Computed values

harmonic transition-state theory on optB88-vdW//rev-vdW-DF2 run on reaction Ru(chd)(CO)3* → Ru(cyclo[CH2CHCHCHCHCH])(CO)3* + H* on Ru(0001) precovered with 7.5 H per nm², 1.59 nm² cell, chd: 1,3-cyclohexadiene (remark: the same calculation in rev-vdW-DF2 missed its lab check on clean surfaces' barriers; may be too fast, as any rise to the separated fragments isn't counted) finished: 200 °C forward rate constant, log10(k/s⁻¹) = 9.3, 300 °C forward rate constant, log10(k/s⁻¹) = 10.2, 400 °C forward rate constant, log10(k/s⁻¹) = 10.9, log10 of the unblocked reaction probability per gas-surface encounter at 300 °C (no blocking by the layer) = 0.0
harmonic transition-state theory on RPBE//rev-vdW-DF2 run on elementary step CH2OH* + * → CH2* + OH* on Ir(211) finished: 200 °C forward rate constant, log10(k/s⁻¹) = 9.5, 300 °C forward rate constant, log10(k/s⁻¹) = 10.2, 400 °C forward rate constant, log10(k/s⁻¹) = 10.7, log₁₀(k_−1/s⁻¹), reverse step, per site with θ = 1 for each reacting adsorbate, T = 300 °C = 1.6
harmonic transition-state theory on RPBE//rev-vdW-DF2 run on O-transfer step from adsorbed CH3C(CH)O to the Mo(110) surface, CH3C(CH)O* → CH3CCH* + O* finished: 200 °C forward rate constant, log10(k/s⁻¹) = 11.2, 300 °C forward rate constant, log10(k/s⁻¹) = 11.5, 400 °C forward rate constant, log10(k/s⁻¹) = 11.7, log₁₀(k_−1/s⁻¹), reverse step, per site with θ = 1 for each reacting adsorbate, T = 300 °C = -8.3
harmonic transition-state theory on optB88-vdW//rev-vdW-DF2 run on dissociation AlH2(acac)* → AlH2* + acac* on the Al/Sc-terminated Al3Sc(111) surface, acac: acetylacetonate (remark: the same calculation in rev-vdW-DF2 missed its lab check on barriers) finished: 200 °C forward rate constant, log10(k/s⁻¹) = 9.9, 300 °C forward rate constant, log10(k/s⁻¹) = 10.5, 400 °C forward rate constant, log10(k/s⁻¹) = 10.9, log₁₀(k_−1/s⁻¹), reverse step, per site with θ = 1 for each reacting adsorbate, T = 300 °C = 9.1, reactive sticking coefficient at 300 °C (log10) = 0.0
harmonic transition-state theory on RPBE//rev-vdW-DF2 run on reaction Rh(cod)(Cp)* + O* → Rh(cyclo[CCHCHCHCH])(cod)* + OH* on Rh(111) precovered with 7.6 O per nm², 1.57 nm² cell, cod: 1,5-cyclooctadiene (remark: the layer rearranges into a higher form than its reference, and a lower one may exist; the search may have missed a lower arrangement of the layer; may be too fast, as any rise to the separated fragments isn't counted) finished: log10 of the site-normalized forward rate constant in s⁻¹ at unit coverages, 200 °C = 5.1, log10 of the site-normalized forward rate constant in s⁻¹ at unit coverages, 300 °C = 6.4, log10 of the site-normalized forward rate constant in s⁻¹ at unit coverages, 400 °C = 7.4
harmonic transition-state theory on rev-vdW-DF2 run on elementary step PF3* → PF2* + F* at the Ni/Si-terminated (111) surface of NiSi (remark: this method missed its lab check on barriers) finished: 200 °C forward rate constant, log10(k/s⁻¹) = 5.7, 300 °C forward rate constant, log10(k/s⁻¹) = 6.9, 400 °C forward rate constant, log10(k/s⁻¹) = 7.8, log₁₀(k_−1/s⁻¹), reverse step, per site with θ = 1 for each reacting adsorbate, T = 300 °C = -2.9, reactive sticking coefficient at 300 °C (log10) = -2.9
harmonic transition-state theory on RPBE//rev-vdW-DF2 run on reaction Al(N(CH3)2)3Br* → Al(N(CH3)2)2Br* + N(CH3)2* on Al-terminated γ-TiAl(110) finished: 200 °C forward rate constant, log10(k/s⁻¹) = 7.5, 300 °C forward rate constant, log10(k/s⁻¹) = 8.5, 400 °C forward rate constant, log10(k/s⁻¹) = 9.2, log₁₀(k_−1/s⁻¹), reverse step, per site with θ = 1 for each reacting adsorbate, T = 300 °C = 1.4
harmonic transition-state theory on RPBE//rev-vdW-DF2 run on F-transfer step from adsorbed ZnF2 to the W(110) surface, ZnF2* → ZnF* + F* (remark: an adsorbate has partly split; no saddle, as the path falls straight to the products) finished: 200 °C forward rate constant, log10(k/s⁻¹) = 10.3, 300 °C forward rate constant, log10(k/s⁻¹) = 10.6, 400 °C forward rate constant, log10(k/s⁻¹) = 10.8
harmonic transition-state theory on r²SCAN+rVV10//rev-vdW-DF2 run on the reaction Mo(NH)Br3* → Mo(HBr)NBr2* on Mo/N-terminated β-Mo2N(001) (remark: the same calculation in rev-vdW-DF2 missed its lab check on barriers; the program warned about an electronic state) finished: 200 °C forward rate constant, log10(k/s⁻¹) = -15.1, 300 °C forward rate constant, log10(k/s⁻¹) = -10.0, 400 °C forward rate constant, log10(k/s⁻¹) = -6.3
harmonic transition-state theory on r²SCAN+rVV10//rev-vdW-DF2 run on *N2H4 + *F → *NH2NH + *HF step over N-terminated ε-phase TaN(10-11) (remark: the same calculation in rev-vdW-DF2 missed its lab check on barriers; a reactant or product has no intact minimum) finished: log10 of the site-normalized forward rate constant in s⁻¹ at unit coverages, 200 °C = -5.7, log10 of the site-normalized forward rate constant in s⁻¹ at unit coverages, 300 °C = -2.1, log10 of the site-normalized forward rate constant in s⁻¹ at unit coverages, 400 °C = 0.4
harmonic transition-state theory on rev-vdW-DF2 run on surface reaction NH3(ads) + F(ads) → NH2(ads) + HF(ads) on the Si-terminated (011) surface of MnP-type RhSi (lattice parameters b < a < c) (remark: this method missed its lab check on barriers; the saddle is mainly another motion than the bond's breaking) finished: log10 of the site-normalized forward rate constant in s⁻¹ at unit coverages, 200 °C = -1.7, log10 of the site-normalized forward rate constant in s⁻¹ at unit coverages, 300 °C = 0.8, log10 of the site-normalized forward rate constant in s⁻¹ at unit coverages, 400 °C = 2.5, log₁₀(k_−1/s⁻¹), reverse step, per site with θ = 1 for each reacting adsorbate, T = 300 °C = 12.0
harmonic transition-state theory on r²SCAN+rVV10//rev-vdW-DF2 run on the reaction H2* → 2 H* on Co/Si-terminated CoSi(100) (remark: the same calculation in rev-vdW-DF2 missed its lab check on barriers; the slab's lower magnetic state isn't used) finished: 200 °C forward rate constant, log10(k/s⁻¹) = 9.6, 300 °C forward rate constant, log10(k/s⁻¹) = 10.3, 400 °C forward rate constant, log10(k/s⁻¹) = 10.7, log₁₀(k_−1/s⁻¹), reverse step, per site with θ = 1 for each reacting adsorbate, T = 300 °C = 12.5, reactive sticking coefficient at 300 °C (log10) = 0.0